Calculated properties

* Sc(acac)3 adsorbed on Sc/Si-terminated ScSi(010) (axes c < a < b), acac: acetylacetonate: optB88-vdW//rev-vdW-DF2 (remark: the same calculation in rev-vdW-DF2 missed its lab check on binding energies; the program warned about an electronic state) adsorption free energy in the harmonic approximation at 200 °C and 10 Pa -4.14 eV, adsorption free energy in the harmonic approximation at 300 °C and 10 Pa -3.77 eV, adsorption free energy in the harmonic approximation at 400 °C and 10 Pa -3.39 eV
* Al(N(CH3)2)2F/Al3Ti(110) (Al-terminated): rev-vdW-DF2 (remark: this method missed its lab check on binding energies) adsorption free energy in the harmonic approximation at 200 °C and 10 Pa -1.26 eV, adsorption free energy in the harmonic approximation at 300 °C and 10 Pa -0.94 eV, adsorption free energy in the harmonic approximation at 400 °C and 10 Pa -0.63 eV
* SiHCl3 adsorbate on Ni-terminated δ-Ni2Si(100) (lattice axes b < a < c): optB88-vdW//rev-vdW-DF2 (remark: the same calculation in rev-vdW-DF2 missed its lab check on binding energies; some starts fell apart, so it may be short-lived) adsorption free energy in the harmonic approximation at 200 °C and 10 Pa -0.28 eV, adsorption free energy in the harmonic approximation at 300 °C and 10 Pa -0.03 eV, adsorption free energy in the harmonic approximation at 400 °C and 10 Pa 0.22 eV
* RuO2 on Al-terminated RuAl(100): RPBE//rev-vdW-DF2 (remark: the same calculation in rev-vdW-DF2 missed its lab check on binding energies) adsorption free energy in the harmonic approximation at 200 °C and 10 Pa -4.04 eV, adsorption free energy in the harmonic approximation at 300 °C and 10 Pa -3.76 eV, adsorption free energy in the harmonic approximation at 400 °C and 10 Pa -3.50 eV
* CH3NCH2 adsorbed on Si-terminated NbSi2(10-12): rev-vdW-DF2 (remark: this method missed its lab check on binding energies) adsorption free energy in the harmonic approximation at 200 °C and 10 Pa -0.43 eV, adsorption free energy in the harmonic approximation at 300 °C and 10 Pa -0.15 eV, adsorption free energy in the harmonic approximation at 400 °C and 10 Pa 0.13 eV
* AlH2I adsorbate on the Al/Sc-terminated Al3Sc(111) facet: r2SCAN+rVV10//rev-vdW-DF2 (remark: the same calculation in rev-vdW-DF2 missed its lab check on binding energies; some starts fell apart, so it may be short-lived) adsorption free energy in the harmonic approximation at 200 °C and 10 Pa -0.79 eV, adsorption free energy in the harmonic approximation at 300 °C and 10 Pa -0.54 eV, adsorption free energy in the harmonic approximation at 400 °C and 10 Pa -0.28 eV
* atomic F adsorbed on Si-terminated C49-TiSi2(021) (axes a < c < b): r2SCAN+rVV10//rev-vdW-DF2 (remark: the same calculation in rev-vdW-DF2 missed its lab check on binding energies) adsorption free energy in the harmonic approximation at 200 °C and 10 Pa -4.11 eV, adsorption free energy in the harmonic approximation at 300 °C and 10 Pa -3.90 eV, adsorption free energy in the harmonic approximation at 400 °C and 10 Pa -3.69 eV
* Mo(110) with adsorbed cyclo-CH2CH2CH2CHCH: r2SCAN+rVV10//rev-vdW-DF2 (remark: the same calculation in rev-vdW-DF2 missed its lab check on binding energies) adsorption free energy in the harmonic approximation at 200 °C and 10 Pa -0.80 eV, adsorption free energy in the harmonic approximation at 300 °C and 10 Pa -0.52 eV, adsorption free energy in the harmonic approximation at 400 °C and 10 Pa -0.24 eV
* AlI on Al-terminated γ-TiAl(110): r2SCAN+rVV10//rev-vdW-DF2 (remark: the same calculation in rev-vdW-DF2 missed its lab check on binding energies; the slab's lower magnetic state isn't used) adsorption free energy in the harmonic approximation at 200 °C and 10 Pa -1.73 eV, adsorption free energy in the harmonic approximation at 300 °C and 10 Pa -1.48 eV, adsorption free energy in the harmonic approximation at 400 °C and 10 Pa -1.24 eV
* NH3 adsorbate on the Al/Ni-terminated NiAl(110) facet: optB88-vdW//rev-vdW-DF2 (remark: the same calculation in rev-vdW-DF2 missed its lab check on binding energies) adsorption free energy in the harmonic approximation at 200 °C and 10 Pa 0.22 eV, adsorption free energy in the harmonic approximation at 300 °C and 10 Pa 0.43 eV, adsorption free energy in the harmonic approximation at 400 °C and 10 Pa 0.64 eV
* SiH4 on the Ni/Si-terminated NiSi(010) surface (b < a < c setting): optB88-vdW//rev-vdW-DF2 (remark: the same calculation in rev-vdW-DF2 missed its lab check on binding energies; some starts fell apart, so it may be short-lived) adsorption free energy in the harmonic approximation at 200 °C and 10 Pa 0.45 eV, adsorption free energy in the harmonic approximation at 300 °C and 10 Pa 0.69 eV, adsorption free energy in the harmonic approximation at 400 °C and 10 Pa 0.92 eV
* Ru(Me-amd)2(CO)2 adsorbed on Ru(10-11), Me-amd: N,N'-dimethylacetamidinate: rev-vdW-DF2 (remark: this method missed its lab check on binding energies; some starts fell apart, so it may be short-lived) adsorption free energy in the harmonic approximation at 200 °C and 10 Pa -3.38 eV, adsorption free energy in the harmonic approximation at 300 °C and 10 Pa -2.95 eV, adsorption free energy in the harmonic approximation at 400 °C and 10 Pa -2.52 eV
* IrO2 on Ir(111): r2SCAN+rVV10//rev-vdW-DF2 (remark: the same calculation in rev-vdW-DF2 missed its lab check on binding energies) adsorption free energy in the harmonic approximation at 200 °C and 10 Pa -3.25 eV, adsorption free energy in the harmonic approximation at 300 °C and 10 Pa -2.97 eV, adsorption free energy in the harmonic approximation at 400 °C and 10 Pa -2.70 eV
* IrH(PF3)4 on the silicon-terminated IrSi(011) surface, Miller index referred to axes b < a < c: optB88-vdW//rev-vdW-DF2 (remark: the same calculation in rev-vdW-DF2 missed its lab check on binding energies) adsorption free energy in the harmonic approximation at 200 °C and 10 Pa 0.35 eV, adsorption free energy in the harmonic approximation at 300 °C and 10 Pa 0.66 eV, adsorption free energy in the harmonic approximation at 400 °C and 10 Pa 0.96 eV
* O2 on W(110): r2SCAN+rVV10//rev-vdW-DF2 (remark: the same calculation in rev-vdW-DF2 missed its lab check on binding energies; some starts fell apart, so it may be short-lived) adsorption free energy in the harmonic approximation at 200 °C and 10 Pa -0.26 eV, adsorption free energy in the harmonic approximation at 300 °C and 10 Pa -0.03 eV, adsorption free energy in the harmonic approximation at 400 °C and 10 Pa 0.19 eV
* HCl adsorbed on Co/Si-terminated CoSi(100): optB88-vdW//rev-vdW-DF2 (remark: the same calculation in rev-vdW-DF2 missed its lab check on binding energies) adsorption free energy in the harmonic approximation at 200 °C and 10 Pa 0.55 eV, adsorption free energy in the harmonic approximation at 300 °C and 10 Pa 0.76 eV, adsorption free energy in the harmonic approximation at 400 °C and 10 Pa 0.96 eV
* AlFI2 adsorbate on the Al/Rh-terminated RhAl(110) facet: optB88-vdW//rev-vdW-DF2 (remark: the same calculation in rev-vdW-DF2 missed its lab check on binding energies; a bond is so stretched that an adsorbate may be little more than its pieces; some starts fell apart, so it may be short-lived) adsorption free energy in the harmonic approximation at 200 °C and 10 Pa -1.68 eV, adsorption free energy in the harmonic approximation at 300 °C and 10 Pa -1.42 eV, adsorption free energy in the harmonic approximation at 400 °C and 10 Pa -1.16 eV
* adsorbed HI on silicon-terminated MoSi2(10-11) (hexagonal polymorph): r2SCAN+rVV10//rev-vdW-DF2 (remark: the same calculation in rev-vdW-DF2 missed its lab check on binding energies; some starts fell apart, so it may be short-lived) adsorption free energy in the harmonic approximation at 200 °C and 10 Pa 0.72 eV, adsorption free energy in the harmonic approximation at 300 °C and 10 Pa 0.93 eV, adsorption free energy in the harmonic approximation at 400 °C and 10 Pa 1.14 eV
* c-C5H6 adsorbate on the (111) facet of Cu: r2SCAN+rVV10//rev-vdW-DF2 (remark: the same calculation in rev-vdW-DF2 missed its lab check on binding energies) adsorption free energy in the harmonic approximation at 200 °C and 10 Pa 0.26 eV, adsorption free energy in the harmonic approximation at 300 °C and 10 Pa 0.51 eV, adsorption free energy in the harmonic approximation at 400 °C and 10 Pa 0.76 eV
* Si-terminated TiSi(210) (lattice constants b < c < a) with adsorbed SiH3CH3: r2SCAN+rVV10//rev-vdW-DF2 (remark: the same calculation in rev-vdW-DF2 missed its lab check on binding energies) adsorption free energy in the harmonic approximation at 200 °C and 10 Pa 0.01 eV, adsorption free energy in the harmonic approximation at 300 °C and 10 Pa 0.26 eV, adsorption free energy in the harmonic approximation at 400 °C and 10 Pa 0.51 eV
* CH3Br on Si-terminated TaSi2(10-12): optB88-vdW//rev-vdW-DF2 (remark: the same calculation in rev-vdW-DF2 missed its lab check on binding energies) adsorption free energy in the harmonic approximation at 200 °C and 10 Pa 0.66 eV, adsorption free energy in the harmonic approximation at 300 °C and 10 Pa 0.88 eV, adsorption free energy in the harmonic approximation at 400 °C and 10 Pa 1.09 eV
* atomic F adsorbed on Ru/Si-terminated CsCl-type RuSi(110): optB88-vdW//rev-vdW-DF2 (remark: the same calculation in rev-vdW-DF2 missed its lab check on binding energies) adsorption free energy in the harmonic approximation at 200 °C and 10 Pa -3.79 eV, adsorption free energy in the harmonic approximation at 300 °C and 10 Pa -3.58 eV, adsorption free energy in the harmonic approximation at 400 °C and 10 Pa -3.38 eV
* (CH3)3CNH2 on Si-terminated Mo3Si(110): optB88-vdW//rev-vdW-DF2 (remark: the same calculation in rev-vdW-DF2 missed its lab check on binding energies) adsorption free energy in the harmonic approximation at 200 °C and 10 Pa 0.06 eV, adsorption free energy in the harmonic approximation at 300 °C and 10 Pa 0.33 eV, adsorption free energy in the harmonic approximation at 400 °C and 10 Pa 0.60 eV
* Al(CH3CH(CH2)CH3)2(N(CH3)2) adsorbed on Al-terminated Al3Ta(110): r2SCAN+rVV10//rev-vdW-DF2 (remark: the same calculation in rev-vdW-DF2 missed its lab check on binding energies) adsorption free energy in the harmonic approximation at 200 °C and 10 Pa -0.70 eV, adsorption free energy in the harmonic approximation at 300 °C and 10 Pa -0.38 eV, adsorption free energy in the harmonic approximation at 400 °C and 10 Pa -0.06 eV
* CH3F on Rh(111): optB88-vdW//rev-vdW-DF2 (remark: the same calculation in rev-vdW-DF2 missed its lab check on binding energies) adsorption free energy in the harmonic approximation at 200 °C and 10 Pa 0.70 eV, adsorption free energy in the harmonic approximation at 300 °C and 10 Pa 0.89 eV, adsorption free energy in the harmonic approximation at 400 °C and 10 Pa 1.08 eV
* Al(EtCp) adsorbed on Al/Ir-terminated IrAl(110): r2SCAN+rVV10//rev-vdW-DF2 (remark: the same calculation in rev-vdW-DF2 missed its lab check on binding energies) adsorption free energy in the harmonic approximation at 200 °C and 10 Pa -2.73 eV, adsorption free energy in the harmonic approximation at 300 °C and 10 Pa -2.45 eV, adsorption free energy in the harmonic approximation at 400 °C and 10 Pa -2.18 eV
* CH3OH adsorbed on the Si-terminated (112) surface of tetragonal WSi2: rev-vdW-DF2 (remark: this method missed its lab check on binding energies) adsorption free energy in the harmonic approximation at 200 °C and 10 Pa 0.48 eV, adsorption free energy in the harmonic approximation at 300 °C and 10 Pa 0.72 eV, adsorption free energy in the harmonic approximation at 400 °C and 10 Pa 0.95 eV
* CH3OH on Co(0001): rev-vdW-DF2 (remark: this method missed its lab check on binding energies) adsorption free energy in the harmonic approximation at 200 °C and 10 Pa 0.59 eV, adsorption free energy in the harmonic approximation at 300 °C and 10 Pa 0.82 eV, adsorption free energy in the harmonic approximation at 400 °C and 10 Pa 1.04 eV
* Cu(acac)2 adsorbed on Al-terminated θ-CuAl2(001), acac: acetylacetonate: optB88-vdW//rev-vdW-DF2 (remark: the same calculation in rev-vdW-DF2 missed its lab check on binding energies; a bond is so stretched that an adsorbate may be little more than its pieces) adsorption free energy in the harmonic approximation at 200 °C and 10 Pa -3.22 eV, adsorption free energy in the harmonic approximation at 300 °C and 10 Pa -2.90 eV, adsorption free energy in the harmonic approximation at 400 °C and 10 Pa -2.58 eV
* Co(CH2CHCH2)(CO)3 adsorbed on Si-terminated CoSi2(111): r2SCAN+rVV10//rev-vdW-DF2 (remark: the same calculation in rev-vdW-DF2 missed its lab check on binding energies; an adsorbed state has a lower form, perhaps behind a barrier) adsorption free energy in the harmonic approximation at 200 °C and 10 Pa 0.70 eV, adsorption free energy in the harmonic approximation at 300 °C and 10 Pa 0.96 eV, adsorption free energy in the harmonic approximation at 400 °C and 10 Pa 1.22 eV